Simulation summary

When Ca₂PH [R-3m] is calculated with r2SCAN, the bulk modulus B is 30 GPa.
When the (001) surface of stannite Cu₂ZnSiTe₄ [I-42m] is calculated with r2SCAN, the ionization potential is 4.66 eV.
When two-layer pseudowollastonite (CaSiO₃) is calculated with diffusion Monte Carlo on cohesion (with LDA's fixed nodes), the E_coh (DMC) is 6.24 eV per atom.
When trigonal Mg₃Sb₂ is calculated with HSE06, the calculated energy gap is 0.62 eV. Measurements on it find a band gap of 0.82 eV (hexagonal).
When MgFeTi₄O₁₀ [Amm2] is calculated with DFT (HSE06), the HSE06 starting-point band gap for G0W0 is 2.00 eV.
When LiP [P2₁/c] is calculated with r2SCAN, the shear modulus is 29 GPa and the elastic modulus (E) is 70 GPa.
We ran r2SCAN on YNi3Si3 [I4/mmm] and found that its V/N is 13.6 A^3/atom.
We ran r2SCAN on TiVO₃ [R-3] and found that its largest atom-resolved magnetic moment is 1.86 Bohr magnetons, its μ0M is 0.00 T and its energy gain of the FM state over the most stable alternative spin configuration is -286 meV per magnetic atom.
When Ni₅(SeO₃)₄Br₂ [P-1] is calculated with r2SCAN+DMFT at 600 K, paramagnetic, the largest equal-time local moment along one axis in DMFT is 1.92 Bohr magnetons, the largest screened local moment along one axis from paramagnetic DMFT is 1.89 Bohr magnetons and the paramagnetic bandgap Eg calculated with DMFT is 4.71 eV.
We ran r2SCAN on LuFeO3 [P63cm] and found that its bulk modulus B is 177 GPa.
When the (11-1) surface of Sb₂C₄O₅F₁₂ [C2/c] is calculated with r2SCAN+D4, the surface energy γ is 0.07 J/m^2.
We ran r2SCAN+rVV10 on Pb₃O₄ [Pbam] and found that its bulk modulus B is 54 GPa.